Calculated properties

When extra H atom at an interstitial site near the amorphous HfO2/amorphous In3GaZn2O8 interface (3.0 Å into the amorphous In3GaZn2O8 from interface 1, bonded to 1 O at charge +1, bonded to 1 Ga + 1 In at charge -1) is calculated with HSE06 (remark: one site in one model; shallow levels aren't counted), the only stable charge state within the gap of amorphous In3GaZn2O8 is 1 e.